Sc₂PbZrO₆ (R3), neutral O vacancy (site 1 of 2), 30-atom cell by r²SCAN+rVV10 → calculated widest gap near the Fermi level 1.629 eV, calculated gap between filled and empty levels 1.234 eV
ZnTiNb₂O₈ (P2), neutral O vacancy (site 3 of 4), 24-atom cell by DFT (PBEsol) → calculated widest gap near the Fermi level 2.076 eV, calculated gap between filled and empty levels 0.365 eV
wolframite-type scandium tantalate, Pd dopant on a Sc site, 1 in 4 by hybrid DFT (HSE06) (remark: doubtful) → calculated widest gap near the Fermi level 1.512 eV
Pb₃Sn₂S₂Se₃ (R3m), Br dopant on a S site (next to 6 Pb), 12.5% Br by hybrid DFT (HSE06) → calculated widest gap near the Fermi level 0.499 eV, calculated gap between filled and empty levels 0.000 eV
Mg₂SiO₄ (magnesium orthosilicate) (P-3m1), Pb dopant on a Si site, 1 in 4 by DFT (PBEsol) (remark: doubtful) → calculated widest gap near the Fermi level 2.195 eV [measured: undoped Mg2SiO4 (forsterite, Pnma): band gap = 7.8 eV]
LiAlSi₂O₆ (C222), Ge dopant on an Al site, 1 in 4 by hybrid DFT (HSE06) → calculated widest gap near the Fermi level 3.997 eV, calculated gap between filled and empty levels 1.434 eV, net spin moment of the cell 1 μB, largest spin moment on one atom 0.299 μB
BaCuSi2P3 (P21/m), Ni substituting for Cu, 1 in 6 by r²SCAN+rVV10+SOC → calculated widest gap near the Fermi level 0.609 eV, calculated gap between filled and empty levels 0.000 eV
In3Ga3As5Sb (Pmm2), Zn substituting for In (next to 4 As), 1 in 6 by DFT (r2SCAN) → calculated widest gap near the Fermi level 0.228 eV, calculated gap between filled and empty levels 0.000 eV
In₃Al₄As₅Sb₂ (Cm), Pb dopant on an In site (site 2 of 3), 1 in 9 by hybrid DFT (HSE06) → calculated widest gap near the Fermi level 0.318 eV, calculated gap between filled and empty levels 0.000 eV
TiGa6AlAs8 (P1), middle pair by hybrid DFT (HSE06) → calculated widest gap near the Fermi level 0.823 eV, calculated gap between filled and empty levels 0.823 eV, net spin moment of the cell 2 μB, largest spin moment on one atom 0.895 μB
K₂P₃ (Fmmm), neutral P self-interstitial, 30-atom cell by hybrid DFT (HSE06) → calculated widest gap near the Fermi level 0.670 eV, calculated gap between filled and empty levels 0.670 eV, net spin moment of the cell 1 μB, largest spin moment on one atom 0.135 μB
NbV₂Al (Fm-3m) by r²SCANh → calculated widest gap near the Fermi level 1.321 eV, calculated gap between filled and empty levels 1.321 eV, largest spin moment on one atom 2.395 μB
Cd5S2Se3 (C2), neutral O interstitial, 40-atom cell by vdW-DF2 → calculated widest gap near the Fermi level 0.337 eV, calculated gap between filled and empty levels 0.337 eV
K₃V₅O₁₄ (potassium pentavanadate) (P31m), S dopant on an O site (site 1 of 4), 1 in 28 by GW (G0W0@HSE06) → calculated widest gap near the Fermi level 4.350 eV, calculated gap between filled and empty levels 4.350 eV
Ni2SiO4 (Fd-3m), Nb substituting for Si, 1 in 4 by hybrid DFT (HSE06) → calculated widest gap near the Fermi level 3.098 eV, calculated gap between filled and empty levels 0.972 eV, net spin moment of the cell 15 μB, largest spin moment on one atom 1.738 μB
Ag2CuAsSe4 (I-4), P substituting for As, 1 in 5 by hybrid DFT (HSE06) (remark: doubtful) → calculated widest gap near the Fermi level 0.743 eV